Calculated properties

1. HfZrN (Cmmm), -1.6% biaxial strain in the (100) plane: DFT-PBE electronic DOS g(EF) 0.459 states/eV per atom, average in-plane normal stress (+ tensile, − compressive) -6.898 GPa
2. V2CO (R-3m), at 6 GPa: DFT (LDA) electronic DOS g(EF) 0.486 states/eV per atom, mean Fermi velocity ⟨vF⟩ 4.555 10⁵ m/s
3. CdIn2GeO4 (P-3m1): r2SCAN+rVV10 electronic DOS g(EF) 0.210 states/eV per atom
4. Ge2SbGaTe5 (P3m1): DFT (LDA) (remark: doubtful) electronic DOS g(EF) 0.350 states/eV per atom
5. InGaNAs (P3m1): DFT-PBE electronic DOS g(EF) 0.334 states/eV per atom, mean Fermi velocity ⟨vF⟩ 4.458 10⁵ m/s
6. ZrVC2 (P4/mmm), (001) biaxial strain, ε = +1.5%: DFT-r2SCAN electronic DOS g(EF) 0.489 states/eV per atom, mean Fermi velocity ⟨vF⟩ 4.082 10⁵ m/s, strain energy Es 8.210 meV per atom, average in-plane normal stress (+ tensile, − compressive) 7.862 GPa
7. Ta2Si (I4/mcm), (100) biaxial strain, ε = -1%: DFT-PBEsol electronic DOS g(EF) 0.515 states/eV per atom
8. CoSb6Te2 (P-62m), P = 4 GPa: r2SCAN+SOC (remark: doubtful) electronic DOS g(EF) 0.605 states/eV per atom
9. RuPd3 (P-6m2), P = 2 GPa: DFT (LDA) electronic DOS g(EF) 1.492 states/eV per atom
10. VS2 (P-3m1), on the lattice of HfS2: PBE+D3(BJ) electronic DOS g(EF) 0.707 states/eV per atom, mean Fermi velocity ⟨vF⟩ 1.307 10⁵ m/s, spin polarization ratio near the Fermi energy 84.91 %, maximum atom-resolved spin moment 1.219 μB
11. Mg3Al4 (C2/m), -1% biaxial strain in the (001) plane: DFT-PBE electronic DOS g(EF) 0.362 states/eV per atom
12. HgAu2N (P4/mmm): DFT-PBEsol electronic DOS g(EF) 0.214 states/eV per atom, mean Fermi velocity ⟨vF⟩ 5.897 10⁵ m/s
13. TaSiGeC (R3m): PW91 electronic DOS g(EF) 0.432 states/eV per atom, mean Fermi velocity ⟨vF⟩ 5.404 10⁵ m/s
14. PbSn9 (C2): DFT-r2SCAN electronic DOS g(EF) 0.394 states/eV per atom
15. MoVSi2 (Cmmm): DFT-PBEsol electronic DOS g(EF) 0.759 states/eV per atom, mean Fermi velocity ⟨vF⟩ 4.740 10⁵ m/s
16. tetragonal BaNi2As2 (I4/mmm), P = 8 GPa: DFT-PBEsol electronic DOS g(EF) 0.722 states/eV per atom